- Ge(111), with one H on each top Ge atom, etch step (*Ge)Ge(OH)3 + H2O(g) + NH3(g) → *GeH + Ge(OH)4(g) + NH3(g) (H2O breaking the last Ge-Ge back bond, with NH3 as the proton's relay; once the site has reacted with 2 H2O), 1.25 nm² cell: rev-vdW-DF2//r²SCAN+rVV10 (remark: r2SCAN+rVV10 missed its lab check on barriers) activation barrier (from the adsorbed state) 0.91 eV, transition-state energy (relative to the separated reactants) -0.05 eV, overall barrier (largest rise from any state to a later one, desorption included) 1.10 eV
- (0001) surface of β-Si<sub>3</sub>N<sub>4</sub> terminated by NH<sub>2</sub> (6.0 nm⁻²) and NH (6.0 nm⁻²), etch step (*N)Si(OH)3 + H2O(g) → *NH + Si(OH)4(g) (H2O breaking the last Si-N back bond, with a neighbouring group of the surface as the proton's relay; once the site has reacted with 2 H2O), supercell cross-section 1.50 nm²: RPBE//r²SCAN+rVV10 (remark: r2SCAN+rVV10 missed its lab check on barriers; a lower path may exist) activation barrier (from the adsorbed state) 1.40 eV, transition-state energy (relative to the separated reactants) 1.13 eV, reverse barrier (from the adsorbed products) 2.19 eV
- SiO<sub>2</sub>(101) (α-cristobalite, 4.9 single silanols/nm²), reaction Zr-O-H* + ZrCl4 → Zr-O-ZrCl3* + HCl (next cycle's ligand exchange; following O-H* + ZrCl4 → O-ZrCl3* + HCl and then O-ZrCl3* + H2O → O-ZrCl2(OH)* + HCl and then O-ZrCl2(OH)* + H2O → O-ZrCl(OH)2* + HCl and then O-ZrCl(OH)2* + H2O → O-Zr(OH)3* + HCl; the grafted Zr is bonded to one O and one OH of the surface), slab area 1.63 nm² per cell: r²SCAN+rVV10 (remark: this method missed its lab check on barriers; a lower path may exist) activation barrier (from the adsorbed state) 1.17 eV, transition-state energy (relative to the separated reactants) -0.81 eV, reverse barrier (from the adsorbed products) 0.02 eV, overall barrier (largest rise from any state to a later one, desorption included) 1.52 eV
- Si(100)-2×1 slab with the dangling bond of every dimer atom saturated by one H, reaction Si-H* + GaEt3 → Si-Et* + GaHEt2 (ligand's swap with surface hydrogen), slab area 1.18 nm² per cell: rev-vdW-DF2//r²SCAN+rVV10 (remark: not checked against measurements) activation barrier (from the adsorbed state) 1.07 eV, transition-state energy (relative to the separated reactants) 0.43 eV, reverse barrier (from the adsorbed products) 1.07 eV, overall barrier (largest rise from any state to a later one, desorption included) 1.07 eV